Simulation summary

Calculations on PbMgSeTe [P2/m] with DFT-HSE06 yield a theoretical smallest direct gap of 0.872 eV.
Calculations on KNbO3 [Pm-3m] (+2% uniaxial strain along [001]) with DFT-HSE06 yield a theoretical smallest direct gap of 3.502 eV, a median energy of the optical transitions of 7.131 eV, an energy relative to the unstrained cell of 6.050 meV/atom and a uniaxial stress, positive in tension of 7.393 GPa.
Calculations on C$_{6}$H$_{5}$I$_{2}$N [P2$_{1}$2$_{1}$2$_{1}$] ((010) biaxial strain, ε = -1%) with HSE06+D3(BJ) yield a theoretical smallest direct gap of 3.806 eV.
Measurements on unstrained Si (crystalline silicon, Fd-3m) find a smallest direct gap of 3.35 eV (E0' transition). With GW (G0W0@PBE), we obtain for Si [C2/m] (+1.2% biaxial strain in the (010) plane) a theoretical smallest direct gap of 1.287 eV.
With DFT-PBEsol, we obtain for GeC (germanium carbide) [P3m1] (constrained to the SiC lattice) a theoretical smallest direct gap of 3.497 eV.
Calculations on GaAl$_{2}$Sb$_{3}$ [P6$_{3}$mc] with DFT (LDA) yield a theoretical smallest direct gap of 0.344 eV.
With GW (G0W0@HSE06), we obtain for InGaB$_{2}$As$_{4}$ [P1] ((001) biaxial strain, ε = +1.5%) a theoretical smallest direct gap of 0.662 eV.
With DFT-HSE06, we obtain for vacancy-ordered double perovskite cesium hexabromotellurate [Fm$\bar{3}$m] a theoretical smallest direct gap of 2.880 eV.
With r2SCAN+rVV10, we obtain for SbScSeTe$_{2}$ [R3m] a theoretical smallest direct gap of 0.528 eV.
Calculations on Cd$_{4}$S$_{3}$Te [Cmmm] with M06-HF yield a theoretical smallest direct gap of 5.189 eV.
Calculations on In$_{2}$Ga$_{3}$Al$_{3}$As$_{8}$ [P3m1] ((10$\bar{1}$0) biaxial strain, ε = -2.4%) with DFT-PBEsol yield a theoretical smallest direct gap of 0.251 eV.
Calculations on AlInS$_{3}$ [R3m] with TASK yield a theoretical smallest direct gap of 2.981 eV.